{"compound": "gaseous Zr(OMe)4⁺", "system": "doublet, cation of: tetramethoxozirconium", "method": "ωB97X-D3(BJ)", "Hirshfeld charge on the Zr atom [e]": 0.96, "least positive Hirshfeld charge on one methoxo ligand [e]": -0.10, "most positive Hirshfeld charge on one methoxo ligand [e]": 0.36, "Hirshfeld spin population on the Zr atom": 0.01, "lowest Hirshfeld spin population on one methoxo ligand": 0.02, "highest Hirshfeld spin population on one methoxo ligand": 0.96}